Calculated properties

α-Al2O3, Hg_{Al} center, charge +1, spin 1, about C3 symmetry, nucleus: Al with 6 O at 1.82 to 1.97 Å, 2.9 Å from the atom with the most spin, mean of 3 alike / hybrid DFT (HSE06) / ²⁷Al nuclear quadrupole coupling constant (NQCC) -2.97 MHz / η_EFG 0.22 / spin-up minus spin-down electron count in the atom's Voronoi cell -0.004 electrons / Ns↑ − Ns↓ in the atom's PAW sphere -0.001 electrons / Np↑ − Np↓ in the atom's PAW sphere -0.002 electrons / d-orbital spin population in the atom's PAW sphere -0.001 electrons
wurtzite AlN in P63mc, H_{i}-Y_{Al}, charge 0, spin 1/2, about Cs symmetry, nucleus: Al with 4 N at 1.87 to 1.89 Å, 4.08 Å from the atom with the most spin / r2SCAN on HSE06 geometries (remark: this charge is never the stable one) / ²⁷Al nuclear quadrupole coupling constant (NQCC) -1.76 MHz / spin-up minus spin-down electron count in the atom's Voronoi cell 0.006 electrons